Computed values

PBEsol predicts that fcc Fe23B6 has a mean current spin polarization ⟨P⟩ (e-ph scattering only) of 61 %, a phonon-limited current spin polarization P, maximized over direction of 61 %, a magnitude of the mean phonon-limited current spin polarization of 61 % and a minimum eigenvalue of the electron-phonon resistivity tensor ρ_e-ph at 300 K of 104.87 μΩ-cm.